Computed values

ZrPtSn (F-43m)
functional: BEEF-vdW
lowest zone-center optical phonon frequency (negative if imaginary): 158.3 1/cm